Simulation summary

amorphous SiO2 with 4.1 × 10¹⁴ OH groups/cm², reaction O-H* + O-B(OiPr)2* → (O)2B(OiPr)* + iPrOH (later ligand exchange; following O-H* + B(OiPr)3 → O-B(OiPr)2* + iPrOH; the grafted B is bonded to one O of the surface), simulation cell of area 1.45 nm² by HSE06-D3(BJ)//r2SCAN+rVV10 with a CCSD(T) cluster correction (remark: not checked against measurements; one patch of a glass that a learned potential made) => reaction energy (to the separated products) 1.03 eV, reaction energy (to the adsorbed products, before desorption) 0.60 eV, desorption energy of the gaseous product 0.43 eV
product complex of the gas-phase ligand exchange Co(Me-amd)2 + Zn(C2H5)2 → Co(Me-amd)(C2H5) + Zn(Me-amd)(C2H5), quartet; Me-amd: N,N'-dimethylacetamidinate by ωB97X-D3(BJ) => entropy at 298 K and 1 bar relative to the separated reactants -196.5 J/(mol K), N-Zn distance (additional bond between the two reactants) 2.10 Å, N-Zn Mayer bond order (additional bond between the two reactants) 0.33, total Hirshfeld charge on the first reactant's atoms 0.11 e, net spin population on the first reactant's atoms 2.86
reactant complex of the gas-phase insertion Ti(CH3)2Cp2 + SiCl2 → Ti(SiCl2CH3)(CH3)Cp2, singlet state by PW6B95-D3(BJ)//ωB97X-D3(BJ) (remark: not checked against measurements) => enthalpy at 298 K relative to the separated reactants -43.8 kJ/mol
Si(OH)3-NHSiH3 + H2O reaction in aqueous solution (Si–N cleavage, silicon nitride cluster model), associative reaction in pure water with 4 more waters included explicitly by LC-ωPBE-D3(BJ)/SMD//B3LYP-D4 (remark: this method missed its lab check; in ωB97M-V/SMD it lies below a neighboring minimum, so is no barrier from that side) => Gibbs energy of the second transition state relative to the separated reactants (H transfer, 25 °C) 82.2 kJ/mol, Gibbs energy of the third transition state relative to the separated reactants (2 H transfers, 25 °C) 78.1 kJ/mol
ZrSiO4 (I41/amd), interstitial H next to interstitial H, charge -1, spin 1/2, about C1 symmetry, nucleus: O with 1 Si at 1.61 Å and 2 Zr at 2.22 to 2.23 Å, 2.23 Å from the atom with the most spin by HSE06 (remark: this charge is never the stable one) => principal ¹⁷O hyperfine value (smallest in size) 3.54 MHz, principal ¹⁷O hyperfine value (middle in size) 5.69 MHz, principal ¹⁷O hyperfine value (largest in size) 6.58 MHz, core-polarization part of the isotropic ¹⁷O hyperfine coupling -0.49 MHz
corundum-type Ga2O3, W-for-Ga substitution (WGa), q = +3, w/o free-carrier scattering, directional avg. by r2SCAN + T-matrix and Boltzmann transport (remark: this method missed its lab check on dopants that give free carriers; the defect's scattering is probably a little low) => lattice thermal conductivity at 300 K (1e17 defects/cm³) 16.3 W/(m K), lattice thermal conductivity at 300 K (1e18 defects/cm³) 16.3 W/(m K), lattice thermal conductivity at 300 K (1e19 defects/cm³) 15.6 W/(m K), lattice thermal conductivity at 300 K (1e20 defects/cm³) 12.3 W/(m K), lattice thermal conductivity at 300 K (1e21 defects/cm³) 6.41 W/(m K)
[Co(SO4)(OH)(H2O)4](aq), octahedral, singlet, ligand bound by 1 sulfuryl O; ligand, in any protonation state: sulfate by B3LYP-D4/C-PCM with no outer waters => O-H bond length of the most positive H 0.974 Å, zero-point energy 355.8 kJ/mol, coordination number of Co 6
initially clean m-ZrO2(-111) with an adsorbed HBr density of 10.5 × 10¹⁴ cm⁻², removal of one surface atom as H2O(g), cell area 1.33 nm² by HSE06//r2SCAN+rVV10 (remark: not checked against measurements; a rebuilt layer, which a real surface needn't reach; an upper bound) => removal energy (at the easiest site found, with any ligands taken from the surface) 0.31 eV
Ni3Si (Pm-3m, #221), vanadium-for-Ni substitution, chemical potentials bounded by the elemental phases or spontaneous vacancy formation, competing compounds not considered by r2SCAN (remark: not checked against measurements) => solution energy (Ni-rich, V from bulk V) 0.46 eV, solution energy (Si-rich, V from bulk V) -0.12 eV
4H-SiC (P6_3mc, #186), Sc-for-C substitution (ScC), 4H, h-site C, charge +3, 2 unpaired electrons, Sc off-site, interstitial-plus-vacancy-like, no free-carrier scattering, 1×10²⁰ cm⁻³, direction-averaged by PBEsol (partly with r2SCAN force constants) + T-matrix and Boltzmann transport (remark: the same calculation in r2SCAN missed its lab check on dopants that give free carriers; the defect's scattering is probably a little low; leaves out scattering by the defect's spin or reorientation; from a small supercell, whose images affect the defect strongly) => lattice thermal conductivity at 300 K (free paths limited by boundaries to 20 nm) 19.9 W/(m K), lattice thermal conductivity at 300 K (free paths limited by boundaries to 100 nm) 35.7 W/(m K), lattice thermal conductivity at 300 K (free paths limited by boundaries to 1000 nm) 57.1 W/(m K)
polar orthorhombic Pca21 phase of Hf0.5Zr0.5O2 with selenium on 6.25% of the anion sites, zero external stress, one special quasi-random Hf16Zr16O60Se4 cell, domain-wall-free switching with interchange of the spacer and polar layers by r2SCAN+rVV10 (remark: this method missed its lab check; real films switch at far lower fields) => intrinsic coercive field from the path's steepest slope (forward) 18.3 MV/cm, intrinsic coercive field from the path's steepest slope (backward) 16.7 MV/cm
atomic I on F-precovered Ir(111) (13.6 F/nm²), A = 1.03 nm² by rev-vdW-DF2 => net Bader charge on the adsorbate 0.62 e, work function change on adsorption -0.94 eV, highest harmonic wavenumber of the adsorbate 139 cm-1
cubic BP, Ta interstitial (Ta_i), q = +1, no scattering by free electrons or holes by r2SCAN + T-matrix and Boltzmann transport (remark: this method missed its lab check on dopants that give free carriers; rough, as it's largely extrapolated to long waves) => lattice thermal conductivity at 300 K (1e21 defects/cm³) 19.9 W/(m K)
adsorbate-free α-Al2O3(0001), ligand transfer O* + BF3 → O-BF2* + F*, which hands F to a top Al atom (originally bonded to 3 O), cell area 1.37 nm² by HSE06-D3(BJ)//r2SCAN+rVV10 (remark: not checked against measurements) => activation barrier (from the adsorbed state) 0.07 eV, transition-state energy (relative to the separated reactants) -1.55 eV, overall barrier (largest rise from any state to a later one) 0.07 eV
HfZrO4 (Pc, #7), W-Sc pair (WHf–ScHf), polar orthorhombic phase, Hf and Zr in alternate (001) planes, charge 0, spin 1/2, about C1 symmetry, nucleus: W with 7 O at 1.94 to 2.23 Å, part of the defect and with the most spin by DD-PBE0 on HSE06 geometries => net spin on the atom (in its Voronoi cell) 0.744 electrons
substitutional Ga at the Ni site 0.1 Å below the Ni/Si-terminated NiSi(010) surface, b < a < c setting, Ga relaxes off-site by r2SCAN+rVV10 on rescaled rev-vdW-DF2 geometries (remark: the same calculation in rev-vdW-DF2 missed its lab check on pure metals) => substitution energy (Ga taken from gaseous GaH3 minus 3/2 H2, Ni returned to ferromagnetic solid Ni) -1.20 eV, segregation energy (from the like site 5.0 Å deep, negative if this site is favored) -2.17 eV
adsorbate-free (111) surface of CoSi2 with Si/Co/Si as its top three atomic layers, surface Co atom (bonded to 7 Si, and to Br and Ti of the adsorbate; 0.3 Å below the adsorbate-free surface's top heavy atom) beside reacted TiBr4 (split into Br3Ti (on Co and Si) and Br (on Co and Si)), at a coverage of 0.91/nm² by r2SCAN on r2SCAN+rVV10 geometries (remark: other products may be lower) => Bader charge of Co (ground state) -0.75 e, Bader charge of Co (with the core hole, counting its charge) -0.52 e
formation of cyclo[CCH(O)CH2CH2CHCHCH2CH2]* and H* from cyclo[CH(O)CH2CH2CHCHCH2CH2CH]* on the Rh(100) facet by r2SCAN+rVV10//rev-vdW-DF2 (remark: not checked against measurements) => reaction energy (each species adsorbed separately) -0.72 eV
gas-phase reaction LaCp2(SiH3) → LaCp2 + SiH3 by a collision-limit estimate on PBE0-D3(BJ) (remark: not checked against measurements) => log10 of an upper bound on the high-pressure rate constant in s⁻¹ (200 °C) -9.0, log10 of an upper bound on the high-pressure rate constant in s⁻¹ (300 °C) -4.2, log10 of an upper bound on the high-pressure rate constant in s⁻¹ (400 °C) -0.9
amorphous mixed oxide of indium, gallium and zinc in the atomic proportions 2:1:2, nearest metal to an H on metal at an O vacancy holding two H (charge 0) by HSE06 on r2SCAN geometries (remark: such values missed their lab check, which had only other elements; a learned potential made the glass; some sites include a lasting rearrangement of the glass) => size of the quadrupole coupling C_Q of ¹¹⁵In (mean over 7 sites where that is In) 296 MHz, size of the quadrupole coupling C_Q of ¹¹⁵In (lowest of 7 sites where that is In) 122 MHz, size of the quadrupole coupling C_Q of ¹¹⁵In (highest of 7 sites where that is In) 493 MHz, scatter (1σ) of the size of the quadrupole coupling C_Q of ¹¹⁵In (over 7 sites where that is In) 139 MHz
amorphous HfO2 on amorphous SiO2, O atom (bonded to 1 Si at 1.64 Å and 2 Hf at 2.30 to 2.31 Å; 3.3 Å from the defect's centre; 0.9 Å into the amorphous HfO2 from the interface) at interstitial H (charge +1; 0.9 Å into the amorphous SiO2 from the interface) in a stack by PBEsol ΔSCF on HSE06 geometries (remark: atoms' shifts narrowly missed their lab check; one small model of the interface) => core-level O 1s binding-energy shift (relative to the same atom without the defect) 0.22 eV, initial-state part of the O 1s shift (relative to the same atom without the defect) 0.22 eV, final-state (screening) part of the O 1s shift (relative to the same atom without the defect) 0.00 eV
Cr(C10H12N2O8)⁻ (aq), distorted octahedral, quartet, ligand bound by 2 amine N and 4 carboxyl O; ligand, in any protonation state: ethylenediaminetetraacetate by ωB97M-V/SMD//B3LYP-D4 with no outer waters => Wiberg bond order from Cr to the ligand's carboxyl O 0.39, Wiberg bond order from Cr to the ligand's amine N 0.35
H-terminated Si(100)-(2×1) (one H per dimer atom), etch step (*Si)2(*SiH)SiH + Br(g) → (*Si)2(*SiH)Si• + HBr(g) (Br• taking H), in-plane cell area of 1.18 nm² by rev-vdW-DF2//r2SCAN+rVV10 (remark: not checked against measurements; the product is barely a minimum) => desorption energy of the gaseous product 0.35 eV
Pca2₁ ZrO2 with 3.12% Y on cation sites and 1.56% Cl on anion sites, at zero stress, single quasirandom Zr31YO63Cl supercell without domain walls, tensor axes: 1 long axis, 3 along P (P = 0 in fluorite) by LDA (remark: not checked against measurements) => piezoelectric constant d33 -3.7 pm/V, piezoelectric constant d31 -0.8 pm/V, piezoelectric constant d32 -2.9 pm/V, piezoelectric constant d15 -2.2 pm/V, piezoelectric constant d24 8.5 pm/V, piezoelectric constant d33,f of a clamped film (along c) -5.06 pm/V